Q: What does DFT (r2SCAN) give for Hf₂ZrPb (Cmcm)?
A: The K_0 is 103 GPa.

Task: estimate the Boltzmann equation in the hybrid HSE06 result for CuCd₂GaTe₄ (I4̄2m).
Answer: HSE06 BTE fraction of phonon thermal conductivity arising from intermode tunneling at room temperature 2.22 %, lattice thermal conductivity anisotropy ratio κ_max/κ_min at room temperature (BTE, HSE06) 1.02, min. principal κ_L (300 K, BTE, HSE06) 4.19 W/(m K), average phonon linewidth-to-frequency ratio at room temperature from the Boltzmann transport equation with HSE06 1.67 % and directionally averaged HSE06 κ_L at room temperature 4.2 W/(m K)

Task: estimate the DFT (r2SCAN) result for Na₂NbF₆ (P4₂/mnm).
Answer: crystal density 3.27 g/cc, formation energy with respect to competing phases 8 meV atom⁻¹ and cohesive energy per atom 4.75 eV/atom

Q: What does hybrid DFT (HSE06) give for ilmenite-type ZnTiO3 (R-3)?
A: The net spin moment is 0.00 Bohr magnetons per atom.

As measured, AuSn (P63/mmc) has a density of 11.74 g/cm³ (δ, NiAs type).
Task: estimate the DFT (LDA) result for delta-AuSn.
Answer: crystal density 11.94 g/cc, formation energy with respect to competing phases -45 meV atom⁻¹ and D(E_F) 0.33 per eV per atom

Task: estimate the DD-r2SCANH with spin-orbit coupling result for tolovkite (IrSbS) (P213).
Answer: DD-r2SCANH minimum direct gap minus fundamental gap 0.14 eV

Q: What does hybrid DFT (HSE06) give for Te2SO7 (Pmn21)?
A: The theoretical electronic band gap is 4.98 eV.

Q: What does DFT (r2SCAN) give for the (011) surface of SrZr₂O₅ (Pnma)?
A: The surface energy σ is 0.93 J m⁻².

Q: What does DFT (r2SCAN) give for pyrite-type SnN₂?
A: The net spin moment is 0.00 Bohr magnetons per atom.

Q: What does DFT (PBEsol) give for SrBi₂Te₄ (R3̄m)?
A: The average volume per atom is 34.6 Å³/atom.

Q: What does HSE06, on the structure from r2SCAN give for Cu₂MoO₅ (C2/m)?
A: The high-frequency dielectric constant ε_∞ is 4.06.

Q: What does r2SCAN, harmonic give for AgCu₂TaS₄ (P4̄2m)?
A: The r2SCAN-calculated lowest optical vibrational frequency at Γ (minus sign for imaginary modes) is 55 cm-1, the frequency of the top phonon branch at Γ at the r2SCAN level, ignoring LO-TO splitting is 414 cm-1, the ω_min at cell-doubling q-points (r2SCAN, negative if imaginary) is 26 cm-1, the frequency of the leading phonon instability in r²SCAN (negative, 0 if no mode is unstable) is 0 cm-1, the r²SCAN maximum phonon frequency ω_max is 414 cm-1 and the avg. phonon freq. (DFT, r2SCAN) is 198 cm-1.

Task: estimate the DFT (r2SCAN) result for Ti3MnCo4 (R-3m).
Answer: E_form -0.41 eV/atom

Q: What does r2SCAN+rVV10 give for ordered Sn₀.₂Ge₀.₈Te₀.₈Se₀.₂ (R3m)?
A: The crystal density is 6.09 g/cc, the formation energy with respect to competing phases is 33 meV atom⁻¹ and the cohesive energy per atom is 3.36 eV/atom.

Task: estimate the r2SCAN with independent particles and HSE06's gap, where absorption reaches 1 per μm result for RbPbIO6 (P6322) (gap: HSE06, wavelength: 589, thickness: 500) (remark: by direct transitions alone, 0.85 eV above the indirect gap).
Answer: E(α = 1 μm⁻¹) 4.01 eV

Q: What does hybrid DFT (HSE06) give for CaThNb₂O₈ (C2)?
A: The theoretical lowest direct bandgap is 5.50 eV and the theoretical band gap with SOC is 5.23 eV.

Q: What does BSE on r2SCAN give for Sr₁₄Nb₆O₂₉ (P1)?
A: The O K-edge linear dichroism is 2.40 Mb and the E_CBM − E_peak for the first O K-edge XANES peak (BSE) is 1.7 eV.

Q: What does BSE on r2SCAN give for SiNCl (Pca21)?
A: The N K-edge linear dichroism is 2.81 Mb and the E_CBM − E_peak for the first N K-edge XANES peak (BSE) is 0.8 eV.

Task: estimate the phonons at Γ and the response to a field (r2SCAN+rVV10) result for ordered Hg₀.₅Zn₀.₅Te (I4̄2d).
Answer: low-frequency dielectric constant used as input to AMSET 15.7 and effective polar phonon energy 14 meV

Task: estimate the DFT (r2SCAN) result for CuHgTeI (Pna2₁).
Answer: average volume per atom 31.7 Å³/atom

Task: estimate the a learned potential, at 300 K with vibrations, on a structure that the potential relaxed and DFT didn't result for BaMn2O(PO4)2 (C2).
Answer: finite-temperature volume V at room temperature (MLIP, vibrations included) 13.08 Å³/atom

Task: estimate the DFT (r2SCAN) result for AgZnGaS₃ (Cc).
Answer: net spin moment 0.00 Bohr magnetons per atom

Q: What does r2SCAN+rVV10 give for the (011̄8) surface of InSbTe₂ (R3m)?
A: The surface energy σ is 0.32 J m⁻².

Task: estimate the DFT (r2SCAN) result for the (001) surface of Sr2Sn (Pnma).
Answer: VBM depth below vacuum 2.59 eV